{"formula": "Ga2AlP3", "sg": "#44", "case": "lattice fixed to that of Ga2AlAs3", "xc": "HSE06@PBE", "theoretical lowest direct band-gap energy E_dir [eV]": 1.755}
{"formula": "SnGeS2", "sg": "#123", "xc": "GGA-PBE", "volume per atom [Å³ per atom]": 22.9}
{"formula": "Cu3TaAs2I2", "sg": "#35", "case": "(010)-plane biaxial strain: +0.75%", "xc": "PET-MAD-S 1.6 (machine-learned potential)", "volume per atom [Å³ per atom]": 25.6}
{"formula": "TlCu2TaS4", "sg": "Ama2", "case": "+2.4% biaxial strain in the (001) plane, other dimensions held", "xc": "GGA-PBEsol", "energy difference ΔE with respect to the unstrained lattice [meV/atom]": 2.085, "half-trace of the in-plane stress tensor (compression negative) [GPa]": 0.680}
{"formula": "PdCrO2", "sg": "R-3m", "xc": "PET-OMat-S (machine-learned potential)", "remark": "not the ground state", "volume per atom [Å³ per atom]": 11.9}
{"formula": "SnSi4C5", "sg": "#160", "xc": "GGA-PBEsol", "average electron effective mass [mₑ]": 0.36}
{"formula": "SiGe3", "sg": "#160", "xc": "DFT-LDA", "E_form [eV per atom]": 0.01}
{"formula": "Si", "case": "at 1.5 gigapascals", "xc": "GFN1-xTB (tight binding)", "ν (Hill average)": 0.284, "aggregate compressional wave velocity VP [km/s]": 8.544, "isotropic aggregate VS [km/s]": 4.694, "θD^el [K]": 559.2, "experimental value": "Si (Fd-3m) at ambient pressure: Poisson's ratio 0.22 (298 K), longitudinal speed of sound 8.97 km/s, transverse speed of sound 5.5 km/s, Debye temperature 645 K (single crystal, 280 K)"}
{"formula": "Pb2AlTaO6", "sg": "#123", "case": "(001)-plane biaxial strain: +1%", "xc": "HSE06@PBE", "theoretical Eg [eV]": 2.93}
{"formula": "Co4Pt3Pd", "sg": "Pmmm", "case": "at 4 GPa", "xc": "GGA-PBEsol", "lattice constant a [angstrom]": 2.635, "unit cell dimension b [angstrom]": 5.273, "lattice parameter c [angstrom]": 7.281, "ρ [g/cm³]": 15.22, "mean NN distance [angstrom]": 2.603, "shortest Co–X distance (X in the first shell) [angstrom]": 2.601}
{"formula": "Mn6ZnGaC2", "sg": "#123", "xc": "MACE-MPA-0 (machine-learned potential)", "E_form [eV per atom]": -0.14}
{"formula": "MgPdTe4", "sg": "#14", "xc": "SevenNet-0 (machine-learned potential)", "volume per atom [Å³ per atom]": 27.1}